Simulation summary

crystal	space group	functional	result
KAlSe2	C2	r²SCAN	density 2.709 g/cm³; mean distance to the nearest neighbour 2.607 Å; lattice constant a 12.61 Å; lattice constant b 7.315 Å; lattice constant c 6.111 Å; β of the conventional cell 103.1 °
InTiY₂N	P4/mmm	r²SCAN	density 5.869 g/cm³; mean distance to the nearest neighbour 2.456 Å; lattice constant a 4.920 Å; lattice constant c 4.144 Å; mean distance from the Ti site to its 2 nearest neighbours 2.072 Å
Cd₂STe	I4₁/amd	r²SCAN	density 6.576 g/cm³; mean distance to the nearest neighbour 2.721 Å; lattice constant a 5.803 Å; lattice constant c 11.53 Å; mean distance from Te to its 6 nearest neighbours 2.976 Å
ScZnNiIn	F-43m	r²SCAN	density 7.274 g/cm³; mean distance to the nearest neighbour 2.761 Å; lattice constant a 6.376 Å; mean distance from the Zn site to its 8 nearest neighbours 2.761 Å